- KLaSi (Cmcm): r²SCAN density 2.83 g/cm³, energy above competing phases 139 meV/atom, cohesive energy 3.55 eV/atom, states at Fermi level 0.54 per eV per atom
- C₂OsW₃ (P-6m2): r²SCAN shear modulus 225.2 GPa, Young's modulus 564 GPa
- Cr₂ScZn (P4/nmm), compare: mixture: LDA volume in LDA 13.75 Å³ per atom, formation energy in LDA -0.048 eV per atom, largest moment on an atom in LDA 0.00 μB
- GeNb₇ (P4/mmm): r²SCAN formation energy -0.01 eV per atom